Computed values

- hexagonal LiTlSe (P6_3/mmc): r2SCAN+rVV10 volume 24.5 Å³/atom